Calculated properties

amorphous InGaZnO4 quenched at 3 K/ps, O atom (neighbours Zn at 1.89 Å (which has 4 O), In at 2.04 Å (6 O), In at 2.04 Å (5 O)), melt-quench model no. 1, without defects, 1 eV smearing, energy calibration from the experimental ZnO peak position by r²SCAN with half a core hole (remark: such values missed their lab check; a learned potential made the glass) → E_onset (O K-edge, σ = 0.25 Mb) 531.51 eV, E_centroid (O K-edge XAS, 528–548 eV) 538.72 eV, oxygen K-edge absorption peak energy (1st of 3 peaks) 534.3 eV, hν at the 2nd of 3 O K-edge absorption maxima 536.9 eV, O K-edge photoabsorption peak location (no. 3 of 3) 539.1 eV